Computed values

We ran RPBE-D3//r2SCAN+rVV10 on CoCp2 adsorbed on bare α-quartz SiO2(0001), closed by siloxane bridges (not dissociated, surface concentration 0.70E14 cm-2) (remark: not checked against measurements) and found that its adsorption energy (negative if bound) is -0.46 eV.

When SiH2I2 adsorbed on OH-terminated 4H-SiC(0001), with one OH on each top Si atom (not dissociated, surface concentration 1.02E14 cm-2) is calculated with rev-vdW-DF2//r2SCAN+rVV10 (remark: not checked against measurements; an idealized termination), the adsorption energy (negative if bound) is -0.35 eV.

We ran RPBE-D3//r2SCAN+rVV10 on InMe3 adsorbed on fluorinated bixbyite In2O3(111), with 10.1 F per nm² (not dissociated, surface concentration 0.56E14 cm-2) (remark: not checked against measurements; partly dissociated, with a bond stretched by over 18%; the gap nearly closes, so it's sensitive to the cell and method; one of several forms of this termination; at best metastable, as a reacted form is lower in r2SCAN+rVV10) and found that its adsorption energy (negative if bound) is -1.20 eV.

We ran rev-vdW-DF2 on a SiH4 surface species on the mixed Ni–Si termination of NiSi(111) with cyclopentadienyl (Cp) preadsorbed at an areal density of 1.3 nm⁻² (surface cell area 1.54 nm²) (remark: this method missed its lab check on clean surfaces; an adsorbed state may be short-lived) and found that its adsorption energy (negative if bound) is -0.26 eV.